Relaxed structures from a DFT study of a Si vacancy near the interface of SiO2 on Si(111)

They can include metastable forms and reference structures, such as a clean host or a free molecule. Learned potentials proposed many of the starting structures, and made any amorphous part.

A periodic cell (H12O170Si363, charge +1, net moment 1 μB), relaxed in HSE06:
545
Lattice="11.5491 13.3358 0 -11.5491 13.3358 0 -0.2515 0.7446 30.4363" pbc="T T T"
Si -2.01 3.617 0.565
Si -2.008 16.948 0.57
Si -0.121 0.273 0.698
Si 1.97 3.444 0.711
Si 0.027 6.893 0.746
Si -5.942 10.336 0.671
Si -1.965 10.254 0.683
Si 1.845 10.274 0.748
Si 5.588 10.329 0.695
Si -3.941 13.539 0.665
Si 7.593 13.539 0.652
Si -0.109 13.613 0.709
Si 0.026 20.233 0.732
Si 3.756 20.257 0.738
Si -1.986 23.581 0.676
Si 1.84 23.608 0.726
Si 3.762 6.93 0.751
Si -7.773 13.72 0.775
Si 3.773 13.729 0.803
Si 1.954 16.788 0.763
Si -5.869 16.93 0.833
Si 5.669 16.929 0.847
Si -3.935 6.845 0.864
Si -3.927 20.193 0.868
Si -0.082 2.504 1.425
Si -3.964 9.162 1.351
Si 7.574 9.167 1.374
Si -9.704 12.517 1.434
Si -3.899 15.795 1.415
Si 7.644 15.794 1.408
Si 1.902 5.708 1.478
Si -1.94 5.796 1.494
Si -7.797 9.15 1.502
Si -0.061 9.132 1.506
Si 3.746 9.149 1.539
Si -5.881 12.518 1.503
Si -2.008 12.468 1.485
Si 1.847 12.519 1.459
Si 5.664 12.518 1.513
Si 9.527 12.464 1.468
Si -0.091 15.837 1.456
Si -1.935 19.133 1.492
Si 1.894 19.054 1.494
Si -0.068 22.469 1.489
Si -5.88 19.147 1.595
Si 5.656 19.145 1.604
Si -7.728 15.83 1.745
Si 3.815 15.836 1.779
Si -0.082 2.487 3.807
Si -1.974 5.787 3.846
Si 1.866 5.764 3.846
Si -3.944 9.145 3.752
Si 7.606 9.152 3.77
Si -9.711 12.49 3.807
Si -2.01 12.471 3.84
Si 1.839 12.493 3.832
Si 9.534 12.471 3.825
Si -3.908 15.799 3.801
Si -0.085 15.82 3.833
Si 7.635 15.796 3.795
Si -1.966 19.126 3.85
Si -0.083 22.468 3.84
Si -7.783 9.141 3.852
Si -0.081 9.135 3.855
Si 3.767 9.144 3.881
Si -5.87 12.486 3.855
Si 5.679 12.488 3.867
Si -5.864 19.146 3.927
Si 1.862 19.1 3.86
Si 5.663 19.139 3.939
Si -7.768 15.814 4.035
Si 3.778 15.813 4.067
Si -3.921 4.684 4.608
Si -0.064 4.685 4.647
Si -5.849 8.047 4.633
Si -2.024 8.028 4.592
Si 1.843 8.005 4.617
Si 5.706 8.049 4.644
Si -7.799 11.371 4.625
Si -3.939 11.35 4.597
Si -0.08 11.369 4.626
Si 3.753 11.376 4.647
Si 7.612 11.358 4.611
Si -1.999 14.694 4.624
Si 9.552 14.696 4.606
Si -3.906 18.022 4.617
Si 1.843 21.343 4.61
Si -2.021 21.367 4.599
Si -0.083 24.701 4.602
Si 3.773 4.71 4.724
Si -9.733 14.691 4.653
Si -5.816 14.692 4.665
Si 1.814 14.692 4.685
Si 5.734 14.691 4.684
Si -0.065 18.018 4.666
Si 3.751 18.039 4.768
Si -3.929 4.688 6.966
Si -0.076 4.691 6.996
Si -5.856 8.034 6.989
Si -2.018 8.019 6.96
Si 1.843 8.018 6.972
Si 5.705 8.045 6.998
Si -3.936 11.34 6.957
Si -7.796 11.362 6.986
Si -0.088 11.369 6.988
Si 3.758 11.37 7.006
Si 7.619 11.355 6.971
Si -9.731 14.686 7.008
Si -5.839 14.683 7.007
Si -2.006 14.691 6.987
Si 1.815 14.685 7.043
Si 5.713 14.685 7.027
Si 9.542 14.695 6.969
Si -3.907 18.029 6.981
Si -0.074 18.021 7.019
Si -2.012 21.366 6.971
Si 1.842 21.351 6.966
Si -0.089 24.699 6.961
Si 3.765 4.706 7.051
Si 3.734 18.019 7.107
Si -2.008 10.239 7.749
Si -5.831 16.918 7.749
Si 1.824 23.573 7.747
Si -0.104 0.236 7.784
Si -2.009 3.582 7.757
Si 1.839 3.576 7.789
Si -3.937 6.91 7.766
Si -0.082 6.921 7.759
Si 3.776 6.935 7.781
Si 1.829 10.241 7.761
Si -5.864 10.254 7.766
Si 5.695 10.265 7.781
Si -7.787 13.587 7.774
Si -3.924 13.557 7.753
Si -0.106 13.581 7.825
Si 3.766 13.59 7.803
Si 7.634 13.569 7.777
Si -1.995 16.907 7.787
Si 5.703 16.916 7.78
Si -3.928 20.254 7.778
Si -0.082 20.256 7.766
Si 3.764 20.261 7.788
Si -2.004 23.588 7.765
Si 1.794 16.887 7.884
Si -2.014 3.589 10.106
Si 1.832 3.585 10.134
Si -3.94 6.906 10.129
Si -0.071 6.925 10.119
Si 3.771 6.928 10.125
Si -5.866 10.242 10.12
Si -2.011 10.223 10.108
Si 1.82 10.238 10.115
Si 5.697 10.265 10.136
Si -3.946 13.533 10.097
Si -7.795 13.583 10.137
Si 7.621 13.569 10.126
Si 11.437 13.57 10.141
Si -5.862 16.934 10.094
Si -1.991 16.917 10.149
Si 5.7 16.915 10.122
Si 3.76 20.243 10.132
Si -3.927 20.263 10.143
Si -0.07 20.257 10.126
Si -2.002 23.593 10.131
Si 1.815 23.564 10.101
Si -0.122 13.574 10.192
Si 3.761 13.591 10.168
Si 1.753 16.867 10.267
Si -3.918 15.767 10.82
Si -0.102 2.469 10.889
Si -1.993 5.817 10.887
Si 1.858 5.808 10.914
Si -3.932 9.136 10.898
Si -0.096 9.133 10.949
Si 3.761 9.152 10.885
Si -9.728 12.445 10.881
Si -2.043 12.437 10.922
Si -5.872 12.461 10.916
Si 1.825 12.453 10.906
Si 5.697 12.479 10.943
Si -7.766 15.829 10.884
Si 3.766 15.835 10.92
Si 7.627 15.791 10.893
Si -5.858 19.137 10.911
Si 1.84 19.125 10.935
Si 5.678 19.126 10.917
Si -1.993 19.154 10.901
Si -3.921 22.494 10.922
Si -0.1 22.466 10.949
Si 3.746 22.471 10.88
Si 9.518 12.468 10.964
Si -0.211 15.736 11.151
Si -4.123 15.887 13.112
Si -0.087 2.481 13.229
Si -1.97 5.829 13.232
Si -3.918 9.131 13.248
Si 3.756 9.15 13.221
Si -9.732 12.432 13.224
Si 1.82 12.45 13.248
Si 7.643 15.794 13.237
Si -7.745 15.885 13.224
Si -1.949 19.174 13.244
Si 3.745 22.469 13.216
Si 1.869 5.817 13.272
Si -0.113 9.14 13.325
Si -5.875 12.448 13.274
Si -2.097 12.394 13.257
Si 5.697 12.485 13.307
Si 9.496 12.482 13.335
Si 3.771 15.876 13.258
Si -5.873 19.122 13.264
Si 1.861 19.125 13.286
Si 5.679 19.118 13.274
Si -3.911 22.503 13.281
Si -0.107 22.463 13.325
Si -0.3 15.71 13.634
Si -9.664 14.69 13.849
Si -5.865 8.033 13.941
Si 5.699 8.042 13.948
Si 1.841 14.699 13.919
Si 7.662 18.028 13.936
Si -0.055 4.697 14.024
Si -7.807 11.338 14.029
Si 3.763 11.357 14.035
Si 5.69 14.735 14.037
Si -3.857 18.039 13.956
Si -2.039 8.011 14.138
Si 1.863 8.04 14.058
Si -3.99 11.319 14.145
Si -0.135 11.399 14.072
Si -5.864 14.68 14.054
Si 9.564 14.718 14.117
Si -0.069 18.024 14.086
Si -2.041 21.353 14.149
Si 1.85 21.353 14.054
Si -0.128 24.703 14.072
Si 7.585 11.355 14.191
Si -7.781 18.062 14.19
Si 3.762 18.06 14.2
Si -1.687 14.915 15.991
Si -9.575 14.685 16.129
Si 2.052 14.7 16.185
Si 7.709 18.009 16.247
Si 5.704 8.045 16.259
Si -5.826 8.072 16.252
Si -3.833 18 16.262
Si -0.008 4.715 16.368
Si 1.886 8.051 16.409
Si 3.756 11.348 16.378
Si -7.797 11.36 16.376
Si -0.155 11.41 16.422
Si -5.76 14.754 16.388
Si 5.759 14.763 16.375
Si 0.033 18.128 16.407
Si 1.907 21.4 16.399
Si -0.163 24.708 16.428
Si -2.053 7.965 16.535
Si -3.961 11.358 16.534
Si 9.633 14.753 16.504
Si -2.059 21.298 16.546
Si 7.559 11.34 16.607
Si -7.768 18.078 16.629
Si 3.797 18.099 16.64
Si -3.698 13.711 16.866
Si -7.693 13.592 17.041
Si 0.132 13.691 16.994
Si 1.83 3.455 17.15
Si -4.08 6.809 17.149
Si 1.776 10.296 17.099
Si -11.449 13.631 17.055
Si 3.889 13.571 17.084
Si 1.781 23.627 17.101
Si -1.919 3.688 17.238
Si -0.024 6.929 17.17
Si 7.647 13.649 17.171
Si 1.849 16.825 17.184
Si -5.733 16.993 17.154
Si -1.866 17.041 17.18
Si 5.82 16.998 17.16
Si -4.086 20.138 17.158
Si -0.006 20.325 17.201
Si 3.865 7.065 17.306
Si -5.961 10.192 17.261
Si -2.032 10.202 17.281
Si 5.576 10.158 17.271
Si 3.883 20.423 17.299
Si -2.048 23.518 17.319
H -7.762 13.633 18.52
O -3.467 13.974 18.475
H 3.842 13.581 18.563
O -10.993 13.801 18.636
O 0.408 13.938 18.611
O 1.538 2.998 18.722
O -4.636 6.491 18.69
O 1.638 10.334 18.727
O -4.644 19.81 18.696
O 1.639 23.62 18.727
O 7.442 13.862 18.79
O 1.529 16.391 18.76
O -5.42 17.225 18.761
O -1.806 17.172 18.836
O 6.146 17.237 18.765
O -1.815 3.921 18.873
O 4.148 7.453 18.906
O -6.271 9.882 18.87
O 5.261 9.852 18.878
O -2 10.055 18.929
O 4.158 20.82 18.896
O -1.994 23.311 18.964
Si 0.185 6.823 19.501
Si -10.356 14.979 19.547
Si 0.222 20.15 19.518
Si 1.17 15.021 19.554
Si -4.977 18.517 19.646
Si 6.564 18.54 19.643
Si -6.977 8.761 19.843
H 1.232 5.849 19.882
Si 4.552 8.738 19.85
H 1.289 19.183 19.854
O -1.272 6.274 20.042
O -3.565 11.818 20.018
Si -3.39 13.424 19.986
O -1.223 19.53 20.021
O 0.615 8.293 20.085
Si 1.62 9.571 20.145
O 7.977 11.683 20.106
Si -2.024 4.835 20.208
Si 8.032 13.289 20.164
O 2.52 14.433 20.228
Si -1.999 18.1 20.173
O 0.641 21.606 20.153
Si 1.637 22.897 20.163
Si -2.652 10.515 20.335
O 9.546 13.789 20.343
O -9.033 14.433 20.286
O -3.614 4.945 20.446
O -3.587 18.245 20.409
Si -2.635 23.735 20.387
O 3.152 9.211 20.501
O 3.178 22.564 20.513
O -1.961 13.817 20.558
O 0.108 1.931 20.699
O -6.208 18.716 20.687
O 5.318 18.75 20.663
O 0.175 15.273 20.791
O -4.501 14.105 20.902
O -3.557 9.363 20.998
O -5.972 8.508 21.107
O 5.546 8.508 21.127
O -3.545 22.589 21.058
O 1.112 10.634 21.233
O 1.132 23.991 21.224
O -1.503 10.854 21.397
O 7.201 13.83 21.399
Si 10.644 14.239 21.428
O -1.48 24.078 21.439
O -1.443 4.162 21.532
O 4.756 14.706 21.506
O -6.832 14.822 21.545
O -1.453 17.416 21.508
Si -0.814 14.256 21.568
Si -8.416 14.845 21.714
Si 3.161 14.796 21.667
O -0.124 26.255 21.92
Si -4.798 9.185 22.022
Si 6.725 9.17 22.049
Si -0.103 11.308 22.034
O -0.037 12.919 22.007
Si -0.096 24.645 22.02
O -8.885 16.342 22.117
O 2.735 16.295 22.115
Si -5.442 14.342 22.169
Si -6.344 18.864 22.297
Si 5.203 18.875 22.274
Si 6.016 14.221 22.379
O 1.43 6.957 22.591
O -5.241 10.614 22.614
O 6.316 10.631 22.606
O 10.017 15.112 22.643
O 1.41 20.113 22.602
O -4.891 6.095 22.672
O -4.89 19.431 22.694
O 3.964 6.478 22.758
O 2.646 13.783 22.827
O -1.38 15.137 22.806
O 3.97 19.822 22.762
Si -1.142 3.343 22.875
O -8.899 13.829 22.884
Si -1.06 16.735 22.903
H 0.659 7.372 22.978
O 5.121 17.461 23.048
H 0.609 20.477 22.977
O -5.669 13.051 23.073
O -6.445 17.473 23.112
O -4.832 15.455 23.161
O 0.483 16.953 23.208
O 0.393 3.464 23.252
O 5.576 12.98 23.28
O -4.352 8.4 23.385
O 6.564 15.353 23.372
O -4.43 21.748 23.442
Si 1.957 3.448 23.51
Si 2.032 16.761 23.506
Si 2.57 6.411 23.604
O -0.016 10.799 23.551
Si 2.591 19.684 23.625
O 0.04 24.212 23.553
Si -5.426 11.662 23.816
Si 6.037 11.574 23.882
O 2.409 4.876 24.03
Si -4.483 6.907 23.989
Si -4.514 20.244 24.022
O -1.891 3.978 24.136
Si -5.493 16.597 24.08
Si 5.97 16.628 24.135
O -1.801 17.429 24.138
O 2.563 18.146 24.088
Si 2.267 14.046 24.388
Si -9.304 14.124 24.433
O -3.105 6.318 24.628
O 2.317 15.637 24.628
O -6.708 11.297 24.712
O 0.759 13.591 24.68
O -10.824 13.682 24.681
O -9.214 15.715 24.659
O -3.126 19.686 24.663
O 4.814 11.056 24.791
O -4.165 11.777 24.837
O -4.287 17.39 24.775
O 7.198 17.409 24.802
O 2.291 10.888 24.936
O 7.322 11.766 24.862
H -1.686 13.104 24.901
H 9.854 13.087 24.876
O 2.34 24.277 24.936
O 2.402 7.179 25.028
Si 0.714 10.577 24.965
O 5.838 20.018 25.044
O 2.375 20.497 25.018
Si 0.762 23.962 24.964
Si -2.921 4.752 25.071
Si -2.888 18.12 25.077
O -5.746 20.001 25.064
O 0.588 9.02 25.317
O 3.31 13.254 25.334
O -6.413 16.046 25.295
O 0.624 22.403 25.303
O -8.285 13.347 25.41
O 4.993 16.217 25.352
Si 3.541 11.669 25.572
Si -7.984 11.766 25.567
Si -0.429 13.064 25.643
Si -0.446 26.427 25.632
O 0.01 11.547 26.045
O 0.048 24.928 26.043
Si 1.482 7.94 26.115
Si 1.477 21.292 26.099
Si -3.989 11.96 26.439
Si 7.532 11.992 26.454
O -2.475 4.639 26.621
O -2.458 17.978 26.628
Si -5.836 19.575 26.629
Si 5.744 19.636 26.621
O 7.516 13.557 26.842
O -2.597 11.28 26.907
O 8.932 11.309 26.9
O -4.025 13.515 26.863
Si -6.458 16.509 26.851
Si 5.079 16.615 26.916
O -5.826 17.996 26.93
O 0.337 20.489 26.948
O 0.356 7.127 26.975
O -0.567 13.965 26.964
O 10.922 13.985 26.952
O 5.78 18.073 27.008
O -7.744 11.479 27.142
O -4.5 7.036 27.179
O 2.473 8.587 27.218
O -5.168 11.205 27.212
O 3.758 11.45 27.164
O -4.507 20.244 27.21
O 4.372 20.17 27.244
O 2.464 21.93 27.213
O 4.366 6.789 27.293
O 6.357 11.283 27.275
O -7.923 16.549 27.507
O 3.637 16.669 27.616
O -5.618 15.448 27.717
O 5.923 15.493 27.698
O -0.619 3.16 27.827
O -0.909 9.365 27.812
O -3.053 15.732 27.803
O 8.489 15.744 27.839
O -0.61 16.484 27.817
O -0.932 22.71 27.797
Si -2.135 3.712 27.906
O -10.006 15.085 27.944
O 1.578 15.118 27.945
Si -2.125 17.034 27.901
Si 3.775 8.083 28.033
O 4.901 9.23 28.001
Si -6.514 10.844 27.984
Si 5.009 10.837 27.996
Si -4.235 14.674 27.966
Si 7.292 14.699 27.961
Si 3.76 21.423 28.032
Si -0.054 1.659 28.055
O -2.071 7.045 28.103
Si -0.633 7.78 28.088
O -6.679 9.247 28.055
Si -2.227 10.265 28.106
Si -0.019 14.996 28.059
O -2.071 20.377 28.106
Si -0.642 21.127 28.076
Si -2.268 23.59 28.071
O -3.502 22.54 28.162
Si -3.566 7.621 28.317
O -3.464 9.231 28.287
Si -3.577 20.934 28.291
Si -8.849 15.939 28.67
Si 2.698 15.98 28.719
O -2.337 4.437 29.345
O -2.332 17.744 29.347
O -0.486 1.07 29.495
O 3.416 7.702 29.548
O -2.065 11.099 29.477
O 5.048 11.328 29.525
O -6.435 11.378 29.499
O -4.226 14.08 29.464
O 7.273 14.082 29.452
O -0.447 14.416 29.504
O 0.013 20.955 29.537
O 3.399 20.988 29.533
O -2.139 24.387 29.466
O 2.04 3.81 29.557
O 0.01 7.607 29.552
O -8.031 14.894 29.611
O 3.517 14.922 29.645
O 1.993 17.153 29.608
O -4.257 7.209 29.7
H 1.611 10.98 29.694
O -4.247 20.59 29.702
H 1.597 24.314 29.671
H -6.268 17.691 29.788
H 5.25 17.691 29.804
